NbIrAgPt [Pmmm]; HSE06 (remark: without LO-TO splitting); ω_max(Γ) 205 1/cm
BeMgSnSiP4 [I-4]; PET-MAD-S 1.6 (machine-learned potential) (remark: without LO-TO splitting); ω_max(Γ) 505 1/cm
CdZn2In2O6 [R3m]; r²SCAN (remark: without LO-TO splitting); ω_max(Γ) 675 1/cm
Zn6PbS6Se [R3m], lattice parameters set to Zn6HgS6Se values; PBEsol (remark: without LO-TO splitting); ω_max(Γ) 370 1/cm
BaAg2Sn2 [I4/mmm], +1.5% (100) biaxial strain; PBEsol (remark: without LO-TO splitting); ω_max(Γ) 148 1/cm
InSbS3 [Cmc2_1], lattice parameters set to InSbSe3 values; rVV10 (remark: without LO-TO splitting); ω_max(Γ) 260 1/cm
TiCoPdGa [I-4m2], P = 4 GPa; PET-OMat-S (machine-learned potential) (remark: without LO-TO splitting); ω_max(Γ) 278 1/cm
CdHgZn2S4 [P-42m], +1.8% shear strain between [110] and [001]; HSE06 (remark: without LO-TO splitting); ω_max(Γ) 304 1/cm